Ca3Ag4Si4 (Immm) was studied in r2SCAN meta-GGA, where its unscreened plasma frequency equals 4.33 eV, its Fermi-surface rms average of v_F equals 5.94 ×10⁵ m/s, its λ × ρ_0 equals 16.4 ×10⁻¹⁶ Ω m², its lowest Drude plasma frequency equals 4.15 eV, its ω_p,max equals 4.52 eV and its ρ × λ (best axis) equals 15.4 ×10⁻¹⁶ Ω m².

Within r2SCAN+U+rVV10, InSnVBr₆ (P312, No. 149) is found to have a n(V 3d) per atom summed over filled states of 3.6, an occupied V 3d band center relative to the valence band maximum of -1.50 eV, a n(Br 4p) per atom summed over filled states of 5.4 and an occupied Br 4p band center relative to the valence band maximum of -3.16 eV.

Within r2SCAN meta-GGA, Mg₃Al₄Ge₂ (P6̄2m, No. 189) is found to have a real part ε_1 of the complex permittivity for 633 nm light of -3.9 and an imaginary part of the dielectric constant at a wavelength of 633 nm of 46.

Within r2SCAN+U+rVV10, Rb₂CeCuCl₈ (P1̄, No. 2) is found to have an average volume of rubidium atoms by Bader partitioning of 27.4 Å³, an average volume of cerium atoms by Bader partitioning of 17.7 Å³, an average volume of copper atoms by Bader partitioning of 11.8 Å³ and an average volume of chlorine atoms by Bader partitioning of 32.8 Å³.